DFT results

Crystal & Symmetry & Theory & Remark & Result \\
\hline
tetragonal Cu2ZnPbTe4 & I-42m, No. 121 & DFT (r2SCAN) & without LO-TO splitting & highest zone-center phonon 187 cm⁻¹ \\
Hg4SiGe3 & R3m & DFT (PBEsol) & - & formation energy 0.26 eV per atom \\